First-principles data

amorphous InGaZnO4 of low density (5.24 g/cm³), O atom (bonded to 2 Ga and 1 Zn; 2.88 Å from the defect) at interstitial H (charge +1; as a hydroxyl; nearest metals Ga at 2.5 Å, Ga at 2.6 Å, Zn at 2.6 Å, In at 2.7 Å and Ga at 2.9 Å)
functional: HSE06 on r²SCAN geometries
remark: such values missed their lab check; a learned potential made the glass
¹⁷O quadrupolar coupling constant C_Q: 6.12 MHz